First-principles data

r2SCAN+rVV10 run on GaB2N3 in Amm2 finished: theoretical band gap = 3.76 eV
r2SCAN-L run on CNO2Sc4 in #139, V_C (q = 0) defect, 40-atom simulation cell, with respect to the elemental phases (remark: doubtful: it includes the strain energy of another functional's geometry) finished: formation energy E_f = 1.98 eV
PBEsol run on ordered Sn0.375Ge0.625 in #25, Al_Sn defect (site 1 of 3), 1-in-12 replacement finished: electronic density of states near the Fermi level (within about 0.4 eV) = 0.150 states/eV per atom
HSE06 run on (11-20) AlH6Pr surface in #166, film 15.7 angstroms in thickness finished: net magnetization = 0.25 μB per atom
HLE17 run on Al6As5Sb in R3, Sn substituting for Sb, 1 in 4 finished: largest local magnetic moment (spin contribution) = 0.200 Bohr magnetons
PBEsol run on Co2Se3 (cobalt sesquiselenide), (0001)-cut slab, approximately 10 Å thick (remark: doubtful: the cells may differ in a second way, such as a distortion that only some of them made, so their differences needn't come from the stated change) finished: electronic density of states near the Fermi level (within about 0.2 eV) = 0.724 states/eV per atom
SOGGA run on Ba2MnO2S4U in #139 (remark: doubtful: the gap is so narrow that the bands may be inverted) finished: m_h* (harmonic average over directions) = 1.648 m_0
r2SCAN run on Co3Ni6Pt2Rh5 in #42 finished: volume = 12.5 Å^3/atom
LDA run on (001) Pd2Ti surface in #139, film 4.3 angstroms in thickness (remark: doubtful: it includes the strain energy of another functional's geometry) finished: surface energy σ = 2.29 J m-2
LDA run on Bi3Se4 in R-3m, S substituting for Se (6-fold site), 1 in 16 finished: electronic density of states near the Fermi level (within about 0.4 eV) = 0.392 states/eV per atom
PBEsol run on SnGe4SSe4 in R3m, (11-20) surface, 7.9 Å film finished: surface energy σ = 0.31 J m-2
PBEsol run on Ni3Si2Zr in #191, Ti_Zr defect, 1-in-6 replacement finished: electronic density of states near the Fermi level (within about 0.4 eV) = 0.820 states/eV per atom, spin polarisation near the Fermi level = -1.94 %, total spin magnetic moment of the cell = 4.84 Bohr magnetons, largest local magnetic moment (spin contribution) = 0.658 Bohr magnetons
r2SCAN run on (101) ordered CoIn0.2Al0.8 surface in #123, film 5.6 angstroms in thickness finished: mean nearest-neighbor separation = 2.448 Å, height difference between the highest and lowest nuclei in the film = 5.255 Å, minimum nearest-neighbour distance = 2.374 Å
r2SCAN run on NiRuY2 in #225, V_Ru (q = 0) defect, 32-atom simulation cell finished: mean outward relaxation of the nearest neighbours around the defect = 0.008 Å, largest host-atom relaxation distance = 0.036 Å
r2SCAN run on InLa2Pt3Si4 in #21 finished: electronic density of states near the Fermi level (within about 0.4 eV) = 0.299 states/eV per atom
r2SCAN+D3(BJ)-ATM run on CaRh3Ga2 in P6/mmm, neutral H interstitial, 36-atom cell finished: electronic density of states near the Fermi level (within about 0.4 eV) = 0.499 states/eV per atom